According to DFT (r2SCAN), monoclinic Ag2GeS3 in P2_1/c has a density of 4.802 g/cm³, a mean distance to the nearest neighbour of 2.318 Å, a lattice constant a of 6.684 Å, a lattice constant b of 6.716 Å, a lattice constant c of 13.42 Å and a β of the conventional cell of 118.0 °. Experiment gives Ag2GeS3 (orthorhombic, Cmc21) a density of 4.82 g/cm³ (experimental).

At the DFT-PBEsol level, the (1 0 0) facet of monoclinic Cr2Zr3N5 in C2/m (13.1 Å thick film) shows a work function of 4.4 eV.

At the TASK level, vanadium incorporated on the Ti sublattice in rhombohedral TiMnSc2O6 in R3 (sublattice concentration 1/4) shows a net spin moment of the cell of 21 μB and a largest spin moment on one atom of 4.554 μB.

At the DFT-PBEsol level, rhombohedral MnSc3N in R-3c shows a volume of 16 Å³ per atom.

According to MACE-MPA-0 (machine-learned potential), monoclinic Cu2Au8Mn in C2/m has a volume of 17 Å³ per atom.

According to DFT-PBEsol, hexagonal ordered Zr0.5Ti0.5B2 in P6/mmm has a volume of 9 Å³ per atom.

At the DFT-PBEsol level, the (1 1 0) facet of cubic SnIrRuMg in F-43m (8.9 Å thick film) shows a work function of 4.5 eV.

At the DFT-PBEsol level, the (1 1 1) facet of cubic RhMn3 in Pm-3m (4.1 Å thick film) shows a mean distance to the nearest neighbour of 2.296 Å, a distance between the film's outermost nuclei of 2.048 Å and a shortest distance between two atoms of 2.251 Å.

At the DFT (r2SCAN) level, tetragonal MgBaO2 in P4/nmm shows a volume of 15 Å³ per atom.

According to BEEF-vdW, orthorhombic CuV2 in Fmmm has a theoretical band gap of 0.0 eV.

At the DD-PBE0 level, Cl incorporated on the Br sublattice (3-fold site) in tetragonal Rb2PoBr6 in I4/m (sublattice concentration 1/24) shows a theoretical widest gap near the Fermi level of 4.663 eV and a theoretical gap between filled and empty levels of 4.663 eV.

According to BEEF-vdW, the (1 0 0) facet of tetragonal Ni2PtFe in I4/mmm (3.6 Å thick film) has a density of states within about 0.2 eV of the Fermi level of 1.127 states/eV per atom, a spin polarisation near the Fermi level of -60.73 % and a largest spin moment on one atom of 3.089 μB.

At the DFT (r2SCAN) level, MgTi2Mo in P4/mmm shows a formation energy of 0.0 eV per atom.

According to r2SCAN+SOC, the (1 1 0) facet of tetragonal Mo3Nb2Ta in P4/mmm (6.8 Å thick film) (remark: doubtful: it includes the strain energy of another functional's geometry) has a surface energy of 2.9 J/m².

According to OFR2, tetragonal La2CaAs2 in P4/mbm has a density of states within about 0.2 eV of the Fermi level of 0.398 states/eV per atom.

According to r2SCAN+D3(BJ)-ATM, a sheet of W2Mo3Se10 has an ionization potential of 5.5 eV.